First-principles data

Formula & Case & Functional & Remark & Log10 of the uptake rate on Mo(110) over that on dried SiO2 (250 °C) \\
\hline
bare Mo(110) versus dried amorphous SiO2, with strained, exposed Si and 1.4 free OH per nm² & initial uptake of MoCl5 after the inhibitor (dimethylamino)trimethylsilane (100 Pa; a full layer wherever it stays), precursor pressure of 10 Pa & transition-state theory on r2SCAN+rVV10 (no better than guessing on published processes) & this method missed its lab check on sticking probabilities; first steps on ideal surfaces, not a film's selectivity; one patch of a glass that a learned potential made; the slab has a lower form; this approach missed its lab check on selectivity; uptake on Mo(110) may be too high & 7.0 \\